BaCaTi2O6 (P4mm), -1% biaxial strain in the (001) plane by rigid-ion Morse (force field) (remark: doubtful: it relaxed to a cell whose proportions differ from the given one's by over 8%) -> elastic strain energy 1.962 meV atom⁻¹, mean in-plane stress (negative in compression) -2.634 GPa